First-principles data

We ran r2SCAN+rVV10 on Co4S3OCl4 (space group P3m1) (on the lattice of Ir4S3OCl4) and found that its largest atomic spin magnetic moment is 2.023 Bohr magnetons.
We ran PBEsol+SOC on Ce2TiAlO6 (space group R-3) and found that its largest atomic spin magnetic moment is 0.994 Bohr magnetons and its maximum on-site orbital magnetic moment (absolute value) is 0.854 Bohr magnetons.
When MnLaSbO6 (space group No. 149) is calculated with PBEsol, the largest atomic spin magnetic moment is 2.511 Bohr magnetons.
When PbCoNb (space group No. 216) (on the lattice of NbIrPb) is calculated with TASK, the largest atomic spin magnetic moment is 0.914 Bohr magnetons.
We ran PBEsol on La2CrMoO8 (space group C2) (+3% uniaxial strain along [001]) and found that its largest atomic spin magnetic moment is 1.437 Bohr magnetons, its E_strained − E_unstrained is 0.507 meV per atom and its uniaxial stress (tension positive) is 0.035 GPa.
Measurements on Rb2CrCl4 (I4/mmm) find an ordered moment of 3.8 μB (K2NiF4 type, for Cr, 4.3 K, neutron scattering). We ran HSE06 on rubidium tetrachlorochromate(II) (space group No. 139) and found that its largest atomic spin magnetic moment is 3.631 Bohr magnetons.
We ran HSE12s on Ge2MnSe4 (space group No. 166) and found that its largest atomic spin magnetic moment is 4.381 Bohr magnetons.
When FeLiF4 (space group No. 65) is calculated with PBEsol+SOC, the largest atomic spin magnetic moment is 4.066 Bohr magnetons and the maximum on-site orbital magnetic moment (absolute value) is 0.017 Bohr magnetons.